Computed values

compound; space group; system; theory; result
YGa2; P6/mmm; (0001) surface; r²SCAN+rVV10; E_surf 1.8 J/m^2
CsTaP2O8; P-3m1, No. 164; -; HSE06; calculated VBM–CBM gap 4.9 eV
NiCoTi2 (212); P4/mmm, No. 123; -; r2SCAN; WF 3.8 eV
geikielite (MgTiO3); R-3; (01-12) surface; r2SCAN; E_surf 1.3 J/m^2
monoclinic Co2NiSe4; C2/m, No. 12; -; r2SCAN; enthalpy of formation -0.3 eV atom⁻¹
Cs2Li2SiO4; P-1; (010) surface; r2SCAN; E_surf 0.3 J/m^2
Li2GeTeO6; R3, No. 146; -; r2SCAN; B0 92 GPa
La3Mn2S6Br; P21; -; HSE06; calculated Eg (direct) 2.91 eV
PdTa; P4/nmm, No. 129; -; r2SCAN; "shear modulus of elasticity 78 GPa; E-modulus 210 GPa"
PbCd2Cl6; P-31m; -; r²SCAN+rVV10; "shear modulus of elasticity 12 GPa; E-modulus 32 GPa"
Ca2SCl2; P-3m1, No. 164; -; r2SCAN; B0 19 GPa
PtGd2Ge2; C2/m, No. 12; -; r2SCAN; "shear modulus of elasticity 54 GPa; E-modulus 138 GPa"
Mo2Te3Se; P3m1, No. 156; -; HSE06; calculated Eg (direct) 1.13 eV
Sn2Nb3Ti3 (10-10); R32, No. 155; -; r2SCAN; E_surf 1.9 J/m^2
A15 Mo3Ge (321); -; -; r2SCAN; E_surf 2.7 J/m^2
Co3FeGe; Cmcm, No. 63; -; r2SCAN; net spin moment 1.5 μB/atom